* In3GaAs3Sb (Pmm2): r²SCAN formation enthalpy -0.33 eV atom⁻¹
* Au6MgAl (Fm-3m, #225): WC formation enthalpy -0.32 eV atom⁻¹
* ZrSn (P4/mmm, #123): r²SCAN formation enthalpy -0.45 eV atom⁻¹
* SrZn2InGa (I4mm, #107): r²SCAN formation enthalpy -0.37 eV atom⁻¹
* Sr3Ti2HfO9 (P-3m1, #164): HSE formation enthalpy -3.32 eV atom⁻¹
* HfZrCB (P4/mmm, #123): OFR2 formation enthalpy -0.76 eV atom⁻¹
* TaNb5 (Cmmm, #65): HSE formation enthalpy 0.00 eV atom⁻¹
* CaMg3Rh4N4 (I-42m, #121): r²SCAN formation enthalpy -0.36 eV atom⁻¹
* HgZnSeTe (R3m): GGA-PBEsol formation enthalpy -0.32 eV atom⁻¹
* HfCu (P4/nmm, #129): HSE formation enthalpy -0.14 eV atom⁻¹
* BaB2ZrS3O3 (P1): SCAN+rVV10 formation enthalpy -2.29 eV atom⁻¹
* MoCo2B2 (I4/mmm, #139): GGA-PBEsol formation enthalpy -0.38 eV atom⁻¹
* ZrAl2Si (I-4m2, #119): RPA@r²SCAN formation enthalpy -0.45 eV atom⁻¹
* In3Ga4SbAs6 (Cm, #8): SevenNet-l3i5 (machine-learned potential) formation enthalpy -0.26 eV atom⁻¹
* ordered HgS0.6Te0.4 (I-4m2, #119): PET-MAD-S 1.6 (machine-learned potential) formation enthalpy -0.20 eV atom⁻¹
* SnGe2SeTeS (Cm): HSE (remark: doubtful: it relaxed to a cell whose proportions differ from the given one's by over 8%) formation enthalpy -0.18 eV atom⁻¹
* Y4AsBi3 (Cmmm, #65): HSE formation enthalpy -1.28 eV atom⁻¹
* Pd5AuIn2 (I4/mmm, #139): r²SCAN+SOC formation enthalpy -0.48 eV atom⁻¹
* Mg3AsBr3 (Pm, #6): r²SCAN+D3(BJ) (remark: doubtful: it includes the strain energy of another functional's geometry) formation enthalpy -1.37 eV atom⁻¹
* RuAl3 (P4/nmm): HSE (remark: doubtful: it includes the strain energy of another functional's geometry) formation enthalpy -0.55 eV atom⁻¹
* Mg3In2Se6 (R3, #146): GGA-PBEsol formation enthalpy -0.87 eV atom⁻¹
* Y2CdCu (P4/mmm, #123): N12 formation enthalpy -0.19 eV atom⁻¹
* LaNiGa (C2/m, #12): r²SCAN formation enthalpy -0.54 eV atom⁻¹
* ZrTiAu (I4mm, #107): GGA-PBEsol formation enthalpy -0.40 eV atom⁻¹
* LaRuGe (P63/mmc): MACE-MPA-0 (machine-learned potential) formation enthalpy -0.57 eV atom⁻¹
* Rb2NaInF6 (I4/m, #87): BLYP+D3(BJ) (remark: doubtful) formation enthalpy -3.02 eV atom⁻¹
* As2Te5 (Fdd2, #43): PET-MAD-S 1.6 (machine-learned potential) formation enthalpy 0.07 eV atom⁻¹
* MgV2S2O4 (C2/m): r²SCAN formation enthalpy -2.05 eV atom⁻¹
* TiW2 (Fd-3m): r²SCAN+rVV10 formation enthalpy 0.06 eV atom⁻¹
* Ag2HgSnS2Se2 (Fmm2, #42): HSE formation enthalpy -0.32 eV atom⁻¹
* MgCdZnTe3 (Cm, #8): r²SCAN formation enthalpy -0.72 eV atom⁻¹
* Cu2CdHfS2Se2 (Fmm2, #42): WC (remark: doubtful: it includes the strain energy of another functional's geometry) formation enthalpy -0.65 eV atom⁻¹